First-principles data

Compound  Symmetry  Case  Functional  Remark  Result
Ca5Ir3O12  P-62m  (10-10) face, O termination above O and CaIr  DFT (r2SCAN)  -  local moment on the iridium atoms nearest the surface 0.76 μB
Sc5Si3  P63/mcm  neutral missing Sc atom, under Sc-rich growth conditions, lattice site 4d (1/3, 2/3, 0)  DFT (r2SCAN)  -  defect formation energy 2.70 eV
La3Ta2N6  I4/mmm  (101) surface, ending in half a plane of La over N, La and N  DFT (r2SCAN)  -  shift of the outer La atoms toward the vacuum, relative to the slab midplane -0.16 Å
beta-Ga2O3  -  N–Ti complex (N(O)–Ti(Ga))  DFT (r2SCAN)  N_O–Ti_Ga(+5) may not be converged; N_O–Ti_Ga(+4) may not be converged; the host may rearrange around N_O–Ti_Ga(+5)  trap level Et − Ev (5+/4+) -0.38 eV
Al2HfO5  Cmcm  (100) surface, ending in Al2HfO5 over Al2HfO5, from the bulk band edges  hybrid DFT (HSE06)  -  CBM depth below vacuum 0.30 eV
TlAlSiO4  Pnma  missing Tl atom, optimal growth conditions for forming the defect  r2SCAN with HSE06 band edges  further charges may be stable  ΔHf (EF = E_VBM + Eg/2) 0.81 eV
Sc4Bi3Te  Cmmm  (110) face, a half layer of BiTe termination above 2 Sc  r2SCAN+rVV10  -  shift of the outer Bi atoms toward the vacuum, relative to the slab midplane 0.13 Å; shift of the outer Te atoms toward the vacuum, relative to the slab midplane -0.01 Å
Ta2Pd3Se8  Pbam  Se self-interstitial  r2SCAN with HSE06 band edges  -  trap level Et − Ev (2+/1+) 0.05 eV; trap depth Ec − Et (2+/1+) 1.19 eV; trap level Et − Ev (1+/0) 0.10 eV; donor ionization energy (1+/0) 1.13 eV
YRhSi  Pnma  (001) face, Y termination above Si  DFT (r2SCAN)  -  shift of the outer Y atoms toward the vacuum, relative to the slab midplane -0.09 Å
CsWCl6  C2/c  (111) face, Cl termination above Cl, Cl, Cl and Cs, from the bulk band edges  hybrid DFT (HSE06)  -  E_vac − E_VBM 6.50 eV
Mn2GeS4  Pnma  (010) surface, ending in half a plane of Mn over S, from the bulk band edges  hybrid DFT (HSE06)  -  CBM depth below vacuum 3.47 eV
lecontite (NH4NaSO4·2H2O)  -  -  r2SCAN+rVV10  -  ΔHf -1.20 eV per atom